1. model of the nitrided Si(001)–SiO2 interface, regular Si-Si bond with added H (charge +1; 1.2 Å into the Si from the interface; nearest its centre are H at 0.1 Å, Si at 1.7 Å and Si at 1.7 Å) in a stack: PBEsol on HSE06 geometries (remark: atoms' shifts narrowly missed their lab check; one small model of the interface) defect-induced Si 2p BE shift in the initial-state approximation (one atom, 3.2 Å from the defect center) 0.53 eV, defect-induced Si 2p BE shift in the initial-state approximation (one atom, 3.3 Å from the defect center) 0.46 eV, defect-induced Si 2p BE shift in the initial-state approximation (one atom, 3.4 Å from the defect center) 0.46 eV, defect-induced Si 2p BE shift in the initial-state approximation (one atom, 3.5 Å from the defect center) 0.52 eV, defect-induced Si 2p BE shift in the initial-state approximation (one atom, 3.8 Å from the defect center) 0.37 eV, defect-induced N 1s BE shift in the initial-state approximation (one atom, 4.0 Å from the defect center) 0.41 eV